Calculated properties

[HSE06] hafnium tin oxide HfSnO4 in P2_1/c: theoretical minimum vertical gap between the valence and conduction bands = 4.40 eV, bandgap calculated with spin–orbit coupling (SOC) = 4.39 eV